[r2SCAN] PbSiOSe2 (P212121): speed of sound (shear waves, polycrystal) = 1.705 km/s, θD from elastic constants = 193.7 K
[r2SCAN] La2YIn3S6 (#12): speed of sound (shear waves, polycrystal) = 2.122 km/s, θD from elastic constants = 232.5 K
[SevenNet-0 (machine-learned potential)] CuCdGaS3 (#8), P1 order with 57% unlike pairs: speed of sound (shear waves, polycrystal) = 2.231 km/s, θD from elastic constants = 269.1 K
[PBEsol] ZnIrF6 (#163): speed of sound (shear waves, polycrystal) = 1.958 km/s, θD from elastic constants = 280.7 K
[PBEsol] Lu2Co2O3Se2 (#139) (remark: not the ground state): speed of sound (shear waves, polycrystal) = 2.013 km/s, θD from elastic constants = 275.6 K
[PBEsol] MgZn3Hg2S6 (P1): speed of sound (shear waves, polycrystal) = 2.131 km/s, θD from elastic constants = 255.9 K
[r2SCAN] In3Ga2N5 (I-4m2): speed of sound (shear waves, polycrystal) = 3.286 km/s, θD from elastic constants = 455.3 K
[MACE-MPA-0 (machine-learned potential)] MoFe3B4 (#2): speed of sound (shear waves, polycrystal) = 4.175 km/s, θD from elastic constants = 676.4 K
[PBEsol] Ta2CrGe3C6 (#156): speed of sound (shear waves, polycrystal) = 3.349 km/s, θD from elastic constants = 481.1 K
[PBEsol] VAg2 (#71) (remark: not the ground state; doubtful): speed of sound (shear waves, polycrystal) = 2.454 km/s, θD from elastic constants = 329.9 K
[HSE06] ScLiAlSn (Pmmm): speed of sound (shear waves, polycrystal) = 3.568 km/s, θD from elastic constants = 438.3 K
[PBEsol] V3Cu (Cmmm): speed of sound (shear waves, polycrystal) = 2.831 km/s, θD from elastic constants = 408.8 K
[MACE-MPA-0 (machine-learned potential)] In2Al2SeS3 (C2/m), C2/m order with 60% unlike pairs: speed of sound (shear waves, polycrystal) = 1.659 km/s, θD from elastic constants = 180.9 K
[PET-OMAD-S (machine-learned potential)] MgTiCl6 (#143): speed of sound (shear waves, polycrystal) = 1.676 km/s, θD from elastic constants = 194.4 K
[LDA] Na2SnBr4 (#65): speed of sound (shear waves, polycrystal) = 1.523 km/s, θD from elastic constants = 166.3 K
[r2SCAN] K2MgI4 (#65): speed of sound (shear waves, polycrystal) = 1.438 km/s, θD from elastic constants = 132.3 K